Computed values

Si dangling bond (backed by three Si) near the interface of HfO2/SiO2 on Si(001) (model 2), 0.6 Å into the Si from interface 1, the upper (001) face of Si against SiO2, total charge 0, reaction: Si• + H2 → Si-H + H / RPBE (remark: one path at one site in one model; the end is hardly a minimum; the products have a lower arrangement; the same calculation in HSE06 missed its lab check) / energy of the final state with respect to the neutral dangling bond plus free H2: 1.35 eV
unsaturated bond on a Si atom bonded to three C atoms, close to the interface of SiO2 on 4H-SiC(1-100), 0.2 Å into the 4H-SiC from interface 1, total charge 0, reaction: Si• + H2 → Si-H + H / r2SCAN meta-GGA (remark: one path at one site in one model; the end was held apart, and is no minimum; the same calculation in HSE06 missed its lab check) / energy of the final state with respect to the neutral dangling bond plus free H2: 0.89 eV
unsaturated bond on a C atom bonded to three Si atoms, close to the interface of Al2O3 on 4H-SiC(0001), 0.9 Å into the 4H-SiC from interface 2, the C face, (000-1), of 4H-SiC against Al2O3, total charge 0, reaction: C• + H2 → C-H + H / r²SCAN+rVV10 (remark: one path at one site in one model; the released atom ends up bonded, not free; the products have a lower arrangement; the same calculation in HSE06 missed its lab check) / energy of the final state with respect to the neutral dangling bond plus free H2: 0.50 eV
dangling orbital on nitrogen back-bonded to one Al and two Ga atoms close to where Al2O3 meets the Al0.25Ga0.75N(0001) surface, 1.1 Å into the Al0.25Ga0.75N from interface 2, the N face, (000-1), of Al0.25Ga0.75N against Al2O3, total charge 0, reaction: N• + H2 → N-H + H / r²SCAN+rVV10 (remark: one path at one site in one model; not checked against measurements) / energy of the final state with respect to the neutral dangling bond plus free H2: 0.13 eV / reaction energy from isolated reactants to isolated products: -0.14 eV
Si dangling bond with three Si back-bonds in the near-interface region of Si(001) covered by Si2N2O, 1.0 Å into the Si from interface 2, total charge 0, reaction: Si• + H2 → Si-H + H / r2SCAN meta-GGA (remark: one path at one site in one model; the released atom ends up bonded, not free; an end point may not be fully relaxed; the path dips below its end; the same calculation in HSE06 missed its lab check) / energy of the final state with respect to the neutral dangling bond plus free H2: 0.52 eV
dangling bond of N3≡Ga• type near the GaN(1-100)/SiO2 interface, 0.7 Å into the GaN from interface 1, total charge 0, reaction: Ga• + H2 → Ga-H + H / HSE06 hybrid DFT (remark: one path at one site in one model; the end was held apart, and is no minimum; not checked against measurements) / energy of the final state with respect to the neutral dangling bond plus free H2: 1.43 eV
dangling bond of O3≡Si• type near the Si(001)/SiO2 interface, 3.1 Å into the amorphous SiO2 from interface 1, total charge 0, reaction: Si• + H2 → Si-H + H / RPBE (remark: one path at one site in one model; an end point may not be fully relaxed; the products have a lower arrangement; the same calculation in HSE06 missed its lab check) / energy of the final state with respect to the neutral dangling bond plus free H2: 0.56 eV
Ga3≡N• dangling bond near the Si3N4/polar GaN interfaces, 0.9 Å into the GaN from interface 2, the N face, (000-1), of GaN against Si3N4, total charge 0, reaction: N• + H2 → N-H + H / RPBE (remark: one path at one site in one model; the released atom ends up bonded, not free; not checked against measurements) / energy of the final state with respect to the neutral dangling bond plus free H2: 0.15 eV / reaction energy from isolated reactants to isolated products: 0.29 eV